First-principles data

compound & case & method & average distance between the defect N atom and 2 neighboring C atoms [angstrom] & total magnetic moment (spin contribution) [μB] \\
\hline
diamond (C) & N$_\text{C}$–Sn$_\text{C}$, charge -1, Cs symmetry & DFT (r2SCAN) & 1.344 & 0 \\